We ran DFT-r2SCAN on trigonal O8RbS2Sn (space group P-3, No. 147) and found that its site-averaged Sn spin moment (incl. induced contributions) is 1 Bohr magnetons.

When triclinic NpH3CPO5 (space group P-1, No. 2) is calculated with r2SCAN+rVV10, the ⟨V_Bader⟩(Np) is 14.5 Å^3, the ⟨V_Bader⟩(H) is 6.6 Å^3, the ⟨V_Bader⟩(C) is 13.3 Å^3, the ⟨V_Bader⟩(P) is 3.5 Å^3 and the ⟨V_Bader⟩(O) is 17.0 Å^3.